First-principles data

At the DFT (PBEsol) level, ZnMgCd₆S₈ (Pm, No. 6) shows a V/N of 23.8 A^3/atom.
According to DFT (r2SCAN), a neutral Sb-on-Te antisite in Ba4SbTe2Br (I4/mmm) (40-atom cell) has an average nearest-neighbor outward relaxation at the defect site of -0.057 Å and a maximum host-atom displacement of 0.067 Å.
According to DFT (PBEsol), RhAg2Zn3 (P4/mmm) has a V/N of 14.5 A^3/atom.
At the PBEsol+DMFT level, Pd₂CoFeAs₂ (P4̄m2, No. 115) shows a long-time d-shell moment in the paramagnet (maximum over sites) of 0.862 Bohr magnetons, a maximum instantaneous local moment of a d shell of 1.902 Bohr magnetons and a quasiparticle mass enhancement of 1.743.